DFT results

vdW-DF-cx run on Hf3TiC2N2 (P-6m2, #187) finished: near-Fermi-level density of states (DOS, window half-width ≈ 0.2 eV) = 0.305 states/eV per atom
MS-PBEl run on ordered Ta0.5Nb0.5 (Cmme, #67) finished: near-Fermi-level density of states (DOS, window half-width ≈ 0.2 eV) = 1.440 states/eV per atom, mean magnitude of the group velocity on the Fermi surface = 4.483 10⁵ m/s
DFT (r2SCAN) run on ordered Mg0.5Hg1.5La (P4/mmm, #123) finished: near-Fermi-level density of states (DOS, window half-width ≈ 0.2 eV) = 0.743 states/eV per atom
rev-vdW-DF2 run on TiAuIn2 (P4/mmm, #123), uniaxially strained by -3.6% along [001] finished: near-Fermi-level density of states (DOS, window half-width ≈ 0.2 eV) = 0.551 states/eV per atom, mean magnitude of the group velocity on the Fermi surface = 4.168 10⁵ m/s, E_strain = 7.169 meV/atom, σ_uniaxial (tensile > 0) = -3.051 GPa
DFT-PBEsol run on Ti7GaN2 (Fm-3m, #225) finished: near-Fermi-level density of states (DOS, window half-width ≈ 0.2 eV) = 0.998 states/eV per atom, G_VRH = 78.93 GPa, Young's modulus (Voigt–Reuss–Hill average) = 205.9 GPa, elastic stiffness coefficient c11 = 294.1 GPa, elastic stiffness coefficient c12 = 116.2 GPa, elastic stiffness coefficient c44 = 72.88 GPa
DFT-PBEsol run on SrIrCuZn (R3m, #160) finished: near-Fermi-level density of states (DOS, window half-width ≈ 0.2 eV) = 0.449 states/eV per atom, mean magnitude of the group velocity on the Fermi surface = 4.785 10⁵ m/s, G_VRH = 30.19 GPa, Young's modulus (Voigt–Reuss–Hill average) = 79.43 GPa, elastic stiffness coefficient c11 = 174.2 GPa, elastic stiffness coefficient c12 = 80.71 GPa
r2SCAN+SOC run on Ca2Cu2AsSb (P-6m2), +1.2% biaxial strain in the (10-10) plane finished: near-Fermi-level density of states (DOS, window half-width ≈ 0.2 eV) = 0.155 states/eV per atom, E_strain = 2.335 meV/atom, direction-averaged in-plane stress σ_ip (positive for tension) = 1.423 GPa
optB86b-vdW run on In2SnBi2 (C2/m), +1% biaxial strain in the (100) plane (remark: doubtful) finished: near-Fermi-level density of states (DOS, window half-width ≈ 0.2 eV) = 0.430 states/eV per atom
AM05 run on ZnCd2 (Fm-3m, #225) (remark: doubtful) finished: near-Fermi-level density of states (DOS, window half-width ≈ 0.2 eV) = 0.342 states/eV per atom, mean magnitude of the group velocity on the Fermi surface = 13.13 10⁵ m/s
DFT (LDA) run on Sc2RuPt (P4/mmm, #123), +3% isotropic strain within the (100) plane (remark: doubtful) finished: near-Fermi-level density of states (DOS, window half-width ≈ 0.2 eV) = 0.256 states/eV per atom, mean magnitude of the group velocity on the Fermi surface = 4.923 10⁵ m/s
TASK run on Na2Rh (Fm-3m) finished: near-Fermi-level density of states (DOS, window half-width ≈ 0.2 eV) = 2.050 states/eV per atom, mean magnitude of the group velocity on the Fermi surface = 0.866 10⁵ m/s, DOS spin polarization near E_F = -99.99 %, largest on-site spin moment = 0.957 Bohr magnetons
hybrid DFT (HSE06) run on ZrGaTl2 (I4/mmm, #139) finished: near-Fermi-level density of states (DOS, window half-width ≈ 0.2 eV) = 0.269 states/eV per atom, mean magnitude of the group velocity on the Fermi surface = 8.715 10⁵ m/s, G_VRH = 46.94 GPa, Young's modulus (Voigt–Reuss–Hill average) = 118.1 GPa, elastic stiffness coefficient c11 = 131.2 GPa, elastic stiffness coefficient c12 = 82.73 GPa
r2SCAN+SOC run on Hf2CSn (R-3m) finished: near-Fermi-level density of states (DOS, window half-width ≈ 0.2 eV) = 0.446 states/eV per atom, mean magnitude of the group velocity on the Fermi surface = 5.569 10⁵ m/s
HISS+SOC run on Sc3Se2S2 (C2/m, #12) finished: near-Fermi-level density of states (DOS, window half-width ≈ 0.2 eV) = 0.216 states/eV per atom
SOGGA11 run on VMo5Al2 (P-4m2, #115) finished: near-Fermi-level density of states (DOS, window half-width ≈ 0.2 eV) = 0.380 states/eV per atom
DFT-PBEsol run on NbMoSi2 (Imm2, #44), with the lattice vectors of NbMoAs2 finished: near-Fermi-level density of states (DOS, window half-width ≈ 0.2 eV) = 0.644 states/eV per atom, mean magnitude of the group velocity on the Fermi surface = 3.077 10⁵ m/s, direction-averaged Drude plasma frequency = 3.500 eV, directionally averaged resistivity–mean free path product = 15.35 10⁻¹⁶ Ω m²